We ran PBEsol+DMFT on substitutional La (14-fold site) in omega-Ti (doped with 11.1% lanthanum) and found that its long-time d-shell moment in the paramagnet (maximum over sites) is 0.232 Bohr magnetons and its largest instantaneous d-shell moment m_inst is 1.700 Bohr magnetons.
We ran DFT-r2SCAN on SrCaPtAu in F-43m and found that its volume is 24.2 Å^3/atom.
When a neutral Y vacancy (8-fold site) in Y4Mg5Ca in P4/mmm, #123 (40 atoms/cell) is calculated with r2SCAN+D3(BJ), the N(E) within ~0.4 eV of E_F is 0.939 states/eV per atom.
When Hf-site Cu in Hf2Si in I4/mcm, #140 (1 out of 16) is calculated with MACE-MPA-0 (machine-learned potential), the ΔE_sub is 2.22 eV.
We ran WC on Cu-site Rh in L12 Cu3Au (doped with 16.7% rhodium) and found that its N(E) within ~0.4 eV of E_F is 0.441 states/eV per atom.
When MgLa3AlS7 in P63 is calculated with rev-vdW-DF2, the calculated largest eigenvalue gap in the neighborhood of the Fermi level is 2.346 eV and the calculated E_LUMO − E_HOMO is 2.346 eV.
We ran DFT-PBEsol on Ni8Te(001) surface in I4/mmm, #139 (d_slab = 7.2 Å) and found that its specific surface energy is 2.02 J/m^2.
We ran DFT-r2SCAN on MnCo3Fe4 in Pmmm, #47 and found that its unit-cell parameter a is 2.833 Å, its unit-cell parameter b is 4.057 Å, its c-axis lattice parameter is 8.109 Å, its density is 8.110 g/cm³, its mean nearest-neighbor separation is 2.453 Å and its average distance between Mn and its 14 nearest neighbours is 2.653 Å.
When Ta4Pb4SeS7 in Cm is calculated with MACE-MPA-0 (machine-learned potential), the heat of formation is -0.86 eV atom⁻¹.
When Al2CuNi3Hf2(11-20) surface in P3m1, #156 (d_slab = 6.1 Å) is calculated with r2SCAN+rVV10, the N(E) within ~0.2 eV of E_F is 0.790 states/eV per atom.
We ran DFT-PBEsol on a (001) film of Cu8AuNi2 (film thickness ~11 Å, plane indexed on the ordered lattice, Ag replacing the outermost Cu atoms) and found that its work function Φ is 4.37 eV.
We ran DFT-PBEsol on InIr2U2(100) surface in P4/mbm, #127 (d_slab = 11.4 Å) and found that its specific surface energy is 1.96 J/m^2.